Computed values

Crystal  Symmetry  Theory  Average distance from the Li site to its 2 nearest neighbors [Å]
cesium gold lithium arsenide Cs4AuLiAs2  C2/m, #12  r²SCAN  2.498